Calculated properties

[r²SCAN+rVV10] bare β-Ga2O3(010), surface Ga atom (bonded to 5 O; 1.8 Å below the adsorbate-free surface's top heavy atom) beside reacted SiH2Cl2 (split into SiH2 (on O) and 2 × Cl (on Ga)), coverage 0.73 per nm² (remark: the surface is metastable, as it has a lower form; other products may be lower): shortest Ga–O bond length = 1.84 angstrom, longest Ga–O bond length = 2.04 angstrom